* monoclinic CaMnIrO6 in P2_1, No. 4: r2SCAN+rVV10 formation energy -1.70 eV per atom
* orthorhombic BaB2O3F2 in Pnc2, No. 30: r²SCAN formation energy -3.16 eV per atom
* ZrNbNi2Ga2 in P-62m: r²SCAN formation energy -0.55 eV per atom
* rhombohedral KErTe2 in R-3m, No. 166: r²SCAN formation energy -1.64 eV per atom
* tetragonal KNi3P in I4mm, No. 107: r2SCAN+rVV10 formation energy 0.01 eV per atom
* NiAs-type RhTe: PBE formation energy -0.29 eV per atom
* PrI2Br in Cmcm: r2SCAN+rVV10 formation energy -1.84 eV per atom
* tetragonal KU2O6 in P4bm, No. 100: r2SCAN+U formation energy -3.17 eV per atom
* Sc2TiAlC4 in Immm: r²SCAN formation energy -0.52 eV per atom
* cubic NpPtSn in F-43m, No. 216: r2SCAN+rVV10 formation energy -0.81 eV per atom
* monoclinic Na2BiSbSe4 in P2/m, No. 10: r2SCAN+rVV10 formation energy -0.79 eV per atom
* YScF6 in Fm-3m: PBE0 formation energy -4.26 eV per atom